{"compound": "Fe6SiSnGe", "space_group": "P-6", "method": "SCAN", "volume [Å³/atom]": 13}
{"compound": "TaCo2In", "space_group": "Fm-3m", "method": "DFT-PBEsol", "volume [Å³/atom]": 14}